First-principles data

With vdW-DF-cx, we obtain for As2 Ge1 Se4 in No. 166 a density of 5.74 g/cm³ and an E_hull (compound itself excluded from the hull) of 1 meV/atom.

With r2SCAN+rVV10, we obtain for Al2 Bi1 Se4 in No. 126 a density of 5.09 g/cm³, an E_hull (compound itself excluded from the hull) of -38 meV/atom and a cohesive energy (E_coh) of 3.83 eV per atom.

With r2SCAN+rVV10, we obtain for Ca1 Si2 Y1 in No. 38 a density of 3.45 g/cm³, an E_hull (compound itself excluded from the hull) of 40 meV/atom, a cohesive energy (E_coh) of 4.79 eV per atom and a density of states at the Fermi energy of 0.54 per eV per atom.

Calculations on LaAu2Al3 in C2/m with DFT (r2SCAN) yield a density of 8.48 g/cm³, an E_hull (compound itself excluded from the hull) of 33 meV/atom, a cohesive energy (E_coh) of 4.32 eV per atom and a density of states at the Fermi energy of 0.32 per eV per atom.

With DFT (r2SCAN), we obtain for scandium niobate in No. 65 a density of 4.71 g/cm³, an E_hull (compound itself excluded from the hull) of 58 meV/atom and a cohesive energy (E_coh) of 6.94 eV per atom.

Experiment gives MgTi2O5 (Cmcm) a density of 3.66 g/cm³. With DFT (r2SCAN), we obtain for karrooite (magnesium dititanate) in No. 63 a density of 3.66 g/cm³, an E_hull (compound itself excluded from the hull) of -2 meV/atom and a cohesive energy (E_coh) of 6.44 eV per atom.

Calculations on Au1 Sr4 Zn3 in No. 123 with DFT (r2SCAN) yield a density of 5.36 g/cm³, an E_hull (compound itself excluded from the hull) of 55 meV/atom, a cohesive energy (E_coh) of 2.19 eV per atom and a density of states at the Fermi energy of 0.68 per eV per atom.

Calculations on Ga3 Mg3 Zn1 in No. 12 with DFT-PBEsol yield a density of 4.38 g/cm³, an E_hull (compound itself excluded from the hull) of 24 meV/atom and a density of states at the Fermi energy of 0.30 per eV per atom.

Measurements on Ba1 Ge1 S3 (orthorhombic) find a density of 3.8 g/cm³. Calculations on Ba1 Ge1 S3 in No. 14 with DFT (r2SCAN) yield a density of 3.67 g/cm³, an E_hull (compound itself excluded from the hull) of 34 meV/atom and a cohesive energy (E_coh) of 4.26 eV per atom.